DFT results

Task: estimate the r2SCAN result for V6IrSi (space group P-4m2).
Answer: calculated density 8.32 g/cm^3, formation energy ΔEcp relative to the most competing phases 4 meV per atom, crystal binding energy relative to isolated atoms 5.51 eV per atom and electronic density of states at the Fermi level N(EF) 0.88 per eV per atom

Task: estimate the r2SCAN result for rock-salt lutetium monotelluride (space group Fm-3m, cubic).
Answer: calculated density 9.21 g/cm^3, formation energy ΔEcp relative to the most competing phases 89 meV per atom, crystal binding energy relative to isolated atoms 4.53 eV per atom and electronic density of states at the Fermi level N(EF) 0.54 per eV per atom

Task: estimate the r2SCAN result for Co₂Fe₅ (space group R-3m, rhombohedral).
Answer: calculated density 8.19 g/cm^3, formation energy ΔEcp relative to the most competing phases -2 meV per atom, crystal binding energy relative to isolated atoms 4.83 eV per atom and electronic density of states at the Fermi level N(EF) 0.29 per eV per atom

Task: estimate the PBEsol result for La₂LiO₃ (space group Immm, orthorhombic).
Answer: calculated density 6.60 g/cm^3, formation energy ΔEcp relative to the most competing phases 0 meV per atom and electronic density of states at the Fermi level N(EF) 0.23 per eV per atom

Task: estimate the r2SCAN result for Zn₂Nb (space group P6₃/mmc, hexagonal).
Answer: calculated density 8.39 g/cm^3, formation energy ΔEcp relative to the most competing phases -25 meV per atom, crystal binding energy relative to isolated atoms 3.34 eV per atom and electronic density of states at the Fermi level N(EF) 0.39 per eV per atom

Q: What does r2SCAN+U give for TiGeVO6 (space group Pna21)?
A: The calculated density is 5.07 g/cm^3 and the formation energy ΔEcp relative to the most competing phases is 28 meV per atom.

Task: estimate the r2SCAN result for TlTi₂C (space group R-3m, rhombohedral).
Answer: calculated density 8.49 g/cm^3, formation energy ΔEcp relative to the most competing phases 21 meV per atom, crystal binding energy relative to isolated atoms 5.42 eV per atom and electronic density of states at the Fermi level N(EF) 0.35 per eV per atom
As measured, TlTi2C (P63/mmc) has a density of 8.63 g/cm³ (theoretical density from lattice parameters).

Q: What does r2SCAN give for WAl₆Ba₄O₁₆ (space group I-4m2, tetragonal)?
A: The calculated density is 4.21 g/cm^3, the formation energy ΔEcp relative to the most competing phases is 10 meV per atom and the crystal binding energy relative to isolated atoms is 6.29 eV per atom.

Q: What does r2SCAN give for Nb₂CN (space group R-3m, rhombohedral)?
A: The calculated density is 7.94 g/cm^3, the formation energy ΔEcp relative to the most competing phases is 61 meV per atom, the crystal binding energy relative to isolated atoms is 7.25 eV per atom and the electronic density of states at the Fermi level N(EF) is 0.29 per eV per atom.

Q: What does r2SCAN give for Fe₄Co₂TeSe₅ (space group Pm, monoclinic)?
A: The calculated density is 5.26 g/cm^3, the formation energy ΔEcp relative to the most competing phases is 37 meV per atom and the crystal binding energy relative to isolated atoms is 3.90 eV per atom.

Task: estimate the r2SCAN result for Gd₂Ba₂O₅ (space group P4mm, tetragonal).
Answer: calculated density 6.52 g/cm^3, formation energy ΔEcp relative to the most competing phases 105 meV per atom and crystal binding energy relative to isolated atoms 6.14 eV per atom

Q: What does r2SCAN+U give for WNbKO₆ (space group Ima2, orthorhombic)?
A: The calculated density is 4.81 g/cm^3 and the formation energy ΔEcp relative to the most competing phases is -8 meV per atom.

Q: What does r2SCAN give for Be12BC5 (space group P-3m1)?
A: The calculated density is 2.39 g/cm^3, the formation energy ΔEcp relative to the most competing phases is 34 meV per atom, the crystal binding energy relative to isolated atoms is 5.21 eV per atom and the electronic density of states at the Fermi level N(EF) is 0.06 per eV per atom.

Task: estimate the r2SCAN result for NiCs₆As₂ (space group Cmcm, orthorhombic).
Answer: calculated density 2.57 g/cm^3, formation energy ΔEcp relative to the most competing phases 78 meV per atom, crystal binding energy relative to isolated atoms 1.90 eV per atom and electronic density of states at the Fermi level N(EF) 0.61 per eV per atom

Q: What does r2SCAN give for FeTaAs (space group F-43m, cubic)?
A: The calculated density is 11.43 g/cm^3, the formation energy ΔEcp relative to the most competing phases is 53 meV per atom and the crystal binding energy relative to isolated atoms is 5.53 eV per atom.

Task: estimate the r2SCAN result for beta-tungsten monoboride (space group Cmcm, orthorhombic).
Answer: calculated density 15.62 g/cm^3, crystal binding energy relative to isolated atoms 7.44 eV per atom and electronic density of states at the Fermi level N(EF) 0.381 per eV per atom
As measured, it has a density of 16 g/cm³ (β). As measured, WB (tetragonal, I41/amd) has a cohesive energy of 7.73 eV per atom (atomization energy from thermochemical data at 298 K).

Q: What does r2SCAN give for Zn₂Pd₅Sm (space group I4/mmm, tetragonal)?
A: The calculated density is 10.60 g/cm^3, the formation energy ΔEcp relative to the most competing phases is 15 meV per atom and the electronic density of states at the Fermi level N(EF) is 0.31 per eV per atom.

Task: estimate the r2SCAN result for trimagnesium dinitride (Mg₃N₂) (space group I4/mmm, tetragonal).
Answer: calculated density 2.02 g/cm^3 and crystal binding energy relative to isolated atoms 3.65 eV per atom
In experiments on Mg3N2 (Ia-3), the cohesive energy is 442.96 kcal/mol (enthalpy of atomisation at 298.15 K). In experiments on Mg3N2 (body-centred cubic, Ia-3), the density is 2.71 g/cm³.

Task: estimate the r2SCAN result for Mn₅Li₃Te₈ (space group P-4m2, tetragonal).
Answer: calculated density 4.45 g/cm^3, formation energy ΔEcp relative to the most competing phases 109 meV per atom, crystal binding energy relative to isolated atoms 3.05 eV per atom and electronic density of states at the Fermi level N(EF) 0.38 per eV per atom

Task: estimate the r2SCAN+rVV10 result for ZnHgGeTe₄ (space group I-4, tetragonal).
Answer: calculated density 6.46 g/cm^3, formation energy ΔEcp relative to the most competing phases 21 meV per atom and crystal binding energy relative to isolated atoms 2.56 eV per atom

Task: estimate the r2SCAN result for FeNiSi4 (space group I41/amd).
Answer: calculated density 4.93 g/cm^3, formation energy ΔEcp relative to the most competing phases 25 meV per atom, crystal binding energy relative to isolated atoms 4.96 eV per atom and electronic density of states at the Fermi level N(EF) 0.32 per eV per atom

Q: What does r2SCAN+rVV10 give for tetraarsenic trisulfide (As₄S₃) (space group P2₁/m, monoclinic)?
A: The calculated density is 3.53 g/cm^3, the formation energy ΔEcp relative to the most competing phases is 22 meV per atom and the crystal binding energy relative to isolated atoms is 3.19 eV per atom.
Measurements on As4S3 (dimorphite, Pnma) find a density of 3.58 g/cm³.

Task: estimate the r2SCAN+rVV10 result for ZnTmNaS₃ (space group R3m, rhombohedral).
Answer: calculated density 4.67 g/cm^3 and formation energy ΔEcp relative to the most competing phases 40 meV per atom

Q: What does r2SCAN+U+rVV10 give for vanadium(IV) fluoride (VF₄) (space group P2₁/c, monoclinic)?
A: The calculated density is 3.49 g/cm^3 and the formation energy ΔEcp relative to the most competing phases is -37 meV per atom.
When VF4 (P21/c) is measured, the density is 3.15 g/cm³ (293 K, pyknometry).

Q: What does r2SCAN give for Pd₂BaO₃ (space group Cmmm, orthorhombic)?
A: The calculated density is 6.83 g/cm^3, the formation energy ΔEcp relative to the most competing phases is 140 meV per atom and the crystal binding energy relative to isolated atoms is 4.39 eV per atom.

Task: estimate the r2SCAN result for PdFeCa₂H₆ (space group Fm-3m, cubic).
Answer: calculated density 4.44 g/cm^3, formation energy ΔEcp relative to the most competing phases 79 meV per atom and crystal binding energy relative to isolated atoms 3.18 eV per atom

Task: estimate the vdW-DF-cx result for Mo2Os2N (space group R-3m).
Answer: calculated density 15.44 g/cm^3, formation energy ΔEcp relative to the most competing phases 31 meV per atom and electronic density of states at the Fermi level N(EF) 0.61 per eV per atom

Q: What does r2SCAN give for YAl2N3 (space group Cmc21)?
A: The calculated density is 4.12 g/cm^3, the formation energy ΔEcp relative to the most competing phases is 99 meV per atom and the crystal binding energy relative to isolated atoms is 5.92 eV per atom.

Task: estimate the r2SCAN result for Co₄Fe₂MnHf (space group I4/mmm, tetragonal).
Answer: calculated density 9.56 g/cm^3, formation energy ΔEcp relative to the most competing phases 33 meV per atom, crystal binding energy relative to isolated atoms 4.98 eV per atom and electronic density of states at the Fermi level N(EF) 0.35 per eV per atom

Task: estimate the r2SCAN+rVV10 result for BiDySbAsSe₆ (space group P2₁/m, monoclinic).
Answer: calculated density 6.54 g/cm^3 and formation energy ΔEcp relative to the most competing phases 32 meV per atom

Q: What does r2SCAN give for IrPS (space group Pca21)?
A: The calculated density is 9.30 g/cm^3, the formation energy ΔEcp relative to the most competing phases is -212 meV per atom and the crystal binding energy relative to isolated atoms is 5.37 eV per atom.
In experiments on IrPS (pyrite type), the density is 9.4 g/cm³ (298 K, X-ray density).

Task: estimate the r2SCAN+rVV10 result for TiCu₂Te₃ (space group C222₁, orthorhombic).
Answer: calculated density 5.86 g/cm^3 and crystal binding energy relative to isolated atoms 3.80 eV per atom